First-principles data

ZnMg₂O₃ [I4/mmm], +1.6% uniaxial strain along [001] | AM05 | elastic strain energy: 1.605 meV/atom | uniaxial normal stress (compression negative): 3.236 GPa
wurtzite-stannite Cu₂MgSiSe₄, +4.5% shear strain between [010] and [100] | PET-OMat-S (machine-learned potential) | elastic strain energy: 3.038 meV/atom | shear stress τ: 0.958 GPa
D022 Al₃Nb, -0.5% uniaxial strain along [100] | PET-OMat-S (machine-learned potential) | elastic strain energy: 0.215 meV/atom | uniaxial normal stress (compression negative): -0.856 GPa
PbB2SnO6 [R-3], +3% uniaxial strain along [0001] | DFT (r2SCAN) | elastic strain energy: 2.543 meV/atom | uniaxial normal stress (compression negative): 2.284 GPa